DFT results

Calculations on Ga6HfTa in P4/mmm with r²SCAN yield an Im ε_inter at ħω = 0.5 eV of 26, an Im ε_inter at ħω = 0.75 eV of 24, an Im ε_inter at ħω = 1 eV of 19, an Im ε_inter at ħω = 1.25 eV of 21, an Im ε_inter at ħω = 1.5 eV of 22 and an Im ε_inter at ħω = 2 eV of 23.
With r²SCAN, we obtain for BiIn2Pt9 in P4/mmm an unsigned quadrupole coupling constant (QCC) of Bi of 72.3 MHz and a position of the highest-frequency peak in the bismuth NQR spectrum of 12.0 MHz.
With r2SCAN+rVV10, we obtain for C11H16Cl4 in P21 a density-of-states mass of conduction electrons of 6.4 m0, an effective density of states at the conduction band edge at 300 K of 4e+20 cm⁻³, an energy separation to the next conduction band of 0.13 eV, a hole effective mass of 29 m0, a hole density-of-states effective mass of 14 m0 and an effective density of states in the valence band at 300 K of 1.3e+21 cm⁻³.
With r2SCAN+rVV10 shifted to the HSE06 gap, we obtain for Na2CeBr6 in P-31c a refractive index n (λ → ∞) of 1.90, a high-frequency dielectric constant of 3.61, a RI at 589 nm of 2.02, a birefringence Δn at long wavelengths of 0.019, an optical anisotropy Δn (589 nm) of 0.023 and an energy at which direct absorption first reaches 1 per micrometre of 2.85 eV.
With r²SCAN, we obtain for AgGa8Zn6 in R-3 an electric field gradient (EFG) V_zz at silver nuclei of 3.99 ×10²¹ V/m², an electric field gradient asymmetry η at the silver nucleus of 0.00, an electric field gradient (EFG) V_zz at zinc nuclei of -2.77 ×10²¹ V/m², an electric field gradient asymmetry η at the zinc nucleus of 0.63, an unsigned quadrupole coupling constant (QCC) of Zn of 8.18 MHz and a position of the highest-frequency peak in the zinc NQR spectrum of 2.30 MHz.
With r²SCAN, we obtain for ZrCrSi in P4/nmm a mean imaginary part of the interband dielectric function from 800 to 2500 nm of 28.
Calculations on K2N4PuU in P2/m with r²SCAN yield a density-of-states mass of conduction electrons of 9.4 m0, an effective density of states at the conduction band edge at 300 K of 7.3e+20 cm⁻³, an energy of the next same-spin conduction band above the lowest conduction band of 0.00 eV, an absolute energy difference between the majority- and minority-spin conduction band edges of 0.11 eV, a hole effective mass of 4.4 m0 and a hole density-of-states effective mass of 3.8 m0.
With r²SCAN, we obtain for LaGa3SnS7 in P21/c a density-of-states mass of conduction electrons of 4.4 m0, an effective density of states at the conduction band edge at 300 K of 2.3e+20 cm⁻³, an energy separation to the next conduction band of 0.00 eV, a hole effective mass of 5.2 m0, a hole density-of-states effective mass of 4.4 m0 and an effective density of states in the valence band at 300 K of 2.3e+20 cm⁻³.
Calculations on Tl4CrBr6 in P4/mnc with r2SCAN+U+rVV10 yield a mean Bader atomic volume of thallium of 29.4 Å³, a mean Bader atomic volume of chromium of 12.6 Å³ and a mean Bader atomic volume of bromine of 34.3 Å³.
Calculations on Co2H9K3 in P63/mmc with HSE yield a computed minimum direct energy gap of 3.90 eV and a computed SOC-corrected band gap of 3.90 eV.
With r²SCAN, we obtain for FeRu5V4 in P4/mmm a lightness in the CIE L*a*b* color space of 82, an a* value of 1, a color parameter b* of -3 and a colour coordinate C* (CIELAB) of 3.
Calculations on CmSbS in P4/nmm with r²SCAN yield a computed E_gap of 0.00 eV.
Calculations on Co2ZnZr3 in P4/mmm with r²SCAN (remark: metallic, and in good metals electrons carry most of the heat) yield a Pugh's ductility index (B/G) of 2.07, a longitudinal wave velocity of 5.29 km s⁻¹, a transverse sound velocity of 2.87 km s⁻¹, an average elastic wave velocity v_m of 3.20 km s⁻¹, a Θ_D of 369 K and a minimal lattice thermal conductivity (k_min) of 0.92 W m⁻¹ K⁻¹.
With r²SCAN, we obtain for Al11CuLa in C2/m a plasma frequency ω_p of 6.39 eV, a v_F,rms of 7.89 ×10⁵ m/s, a product of electrical resistivity ρ and carrier mean free path λ of 10.2 ×10⁻¹⁶ Ω m², a smallest principal plasma frequency of 5.63 eV, a plasma frequency along the direction where it is highest of 7.07 eV and a ρλ product along the best axis of 8.48 ×10⁻¹⁶ Ω m².
Calculations on CaCuMg2 in P4/nmm with r²SCAN yield an Im ε_inter at ħω = 3 eV of 3.5 and an Im ε_inter at ħω = 5 eV of 2.4.
With r²SCAN, we obtain for Nb5O15Sr4 in C2/m a second-order elastic constant C44 of 141 GPa, a second-order elastic constant C55 of 101 GPa, a second-order elastic constant C66 of 86.0 GPa, a second-order elastic constant C15 of -37.5 GPa, a second-order elastic constant C25 of 21.0 GPa and a second-order elastic constant C35 of 12.9 GPa.
Calculations on Ca3MgZn in Cmcm with r²SCAN yield an Im ε_inter at ħω = 3 eV of 6.1 and an Im ε_inter at ħω = 5 eV of 2.0.
With r²SCAN, we obtain for Ca2PaN3 in Immm a volume per atom of 15.2 A^3/atom.
Calculations on PbFeCl5 in C2/c with HSE yield a maximum absolute site-projected moment within Fe spheres of 3.94 μ_B and a maximum absolute site-projected moment within Cl spheres of 0.14 μ_B.
With r²SCAN, we obtain for Ca2Cu9La in R-3m (remark: metallic, and in good metals electrons carry most of the heat) a Pugh's ductility index (B/G) of 2.91, a longitudinal wave velocity of 4.31 km s⁻¹, a transverse sound velocity of 2.09 km s⁻¹, an average elastic wave velocity v_m of 2.35 km s⁻¹, a Θ_D of 277 K and a minimal lattice thermal conductivity (k_min) of 0.74 W m⁻¹ K⁻¹.
Calculations on P3Sn4 in R-3m with r²SCAN yield an average partial charge on tin by Bader partitioning of 0.73 e and an average partial charge on phosphorus by Bader partitioning of -0.97 e.
Calculations on Mo3Na2O12Zr in C2/c with r²SCAN yield an electric field gradient (EFG) V_zz at sodium nuclei of 0.56 ×10²¹ V/m², an electric field gradient asymmetry η at the sodium nucleus of 0.35, an unsigned quadrupole coupling constant (QCC) of Na of 1.41 MHz, a position of the highest-frequency peak in the sodium NQR spectrum of 0.719 MHz, an electric field gradient (EFG) V_zz at zirconium nuclei of 3.54 ×10²¹ V/m² and an electric field gradient asymmetry η at the zirconium nucleus of 0.17.
With r²SCAN, we obtain for F6RhZn in R-3 a number of electrons in occupied 3d states per Zn atom of 9.9, a VBM-referenced center of mass of the occupied Zn 3d partial DOS of -4.04 eV, a number of electrons in occupied 4d states per Rh atom of 6.6, a VBM-referenced center of mass of the occupied Rh 4d partial DOS of -3.23 eV, a number of electrons in occupied 2p states per F atom of 5.6 and a VBM-referenced center of mass of the occupied F 2p partial DOS of -3.86 eV.
Calculations on Br6Fr2InTl in Fm-3m with HSE yield a computed minimum direct energy gap of 3.08 eV, a computed SOC-corrected band gap of 2.21 eV and a computed lowest direct bandgap including spin-orbit interaction of 2.99 eV.